HSE06 ΔSCF on r²SCAN+rVV10 geometries run on β-Si3N4(0001) with 6.0 NH2 and 6.0 NH per nm², surface N atom (bonded to 2 H and Si, and to Zn of the adsorbate; level with the adsorbate-free surface's top heavy atom) beside intact adsorbed ZnMe2, coverage 0.67 per nm² (remark: its lab check passed, but had no case like this) finished: binding energy Eb of the nitrogen 1s level with respect to the vacuum level of the surface without adsorbates (calibrated to one measured line) = 402.49 eV, N 1s binding energy shift relative to the substrate peak = 2.06 eV